DFT results

Calculations on an inhibitor layer of CF3C2H4SH (bound by CF3C2H4SH + OH* → C3H4SF3* + H2O) on a-HfO$_{2}$ slab with 6.7 surface OH per nm² (A = 1.19 nm² per cell) with r²SCAN+rVV10 (remark: this method missed its lab check on layers' densities and losses; one patch of a glass that a learned potential made) yield an areal density at saturation (limit: no sites left, or further molecules bound more than 0.5 eV less strongly than the first) of 3.3 molecules per nm². Calculations on the reaction HfCl4 → HfCl3* + Cl* at a full inhibitor layer of butanal (bound by butanal → C4H7O* + ½ H2; 5.6 per nm²), less one molecule per cell, on bare TiN(100) (1.78 nm² cell) with optB88-vdW//r²SCAN+rVV10 (remark: not checked against measurements; from a constrained structure, not a true saddle; other bonds change too; the top may be a constrained point on the way into the layer) yield an apparent barrier (transition state vs. separated reactants) of 0.06 eV and a ΔE‡ shift of the TS level by the inhibitor (inhibited − uninhibited, best site on each) of 1.90 eV. With transition-state theory on optB88-vdW//r²SCAN+rVV10, we obtain for the reaction [C3H3N2]* + Ru(tmm)(CO)3 → [C3H3N2]Ru(tmm)(CO)2* + CO (Ru(tmm)(CO)3 = tricarbonyl(trimethylenemethane)ruthenium) at a full inhibitor layer of imidazole (bound by imidazole → C3H3N2* + ½ H2; 4.4 per nm²) on pristine Ru(0001) (surface cell area 1.57 nm², p = 10 Pa) (remark: not checked against measurements; a spectator ligand has slipped on or left its metal; an unconfirmed saddle; the separated products may be too high; the top may be a constrained point on the way into the layer; with estimated vibrations) a log10 of the net turnover frequency in s⁻¹ at 150 °C, neglecting competing reactions of -9.0, a log10 of the net turnover frequency in s⁻¹ at 250 °C, neglecting competing reactions of -7.5 and a log10 of the net turnover frequency in s⁻¹ at 350 °C, neglecting competing reactions of -6.5. With optB88-vdW//r²SCAN+rVV10, we obtain for dicarbonyl(methylcyclopentadienyl)(nitrosyl)molybdenum adsorbed on a full inhibitor layer of (dimethylamino)trimethylsilane (bound by SiMe3(NMe2) + H* → SiC3H9* + C2H7N; 2.8 per nm²), less one molecule per cell, on amorphous SiO2 with 4.1 OH per nm² (1.45 nm² cell) (remark: not checked against measurements; one patch of a glass that a learned potential made; the slab has a lower form) an E$_{ads}$ of the molecule (negative = bound) of -0.95 eV. With optB88-vdW//r²SCAN+rVV10, we obtain for the reaction RuO4 → RuO3* + O* on W(110)-(2×1)-O (0.5 ML, threefold hollow sites) (A = 1.13 nm² per cell) (remark: r2SCAN+rVV10 missed its lab check on barriers; a bond of the adsorbed molecule is much longer than in the gas; a higher saddle may lie on the way; a lower path may exist; includes a rearrangement of the surface; other bonds change too) an activation barrier from the adsorbed state of 0.27 eV.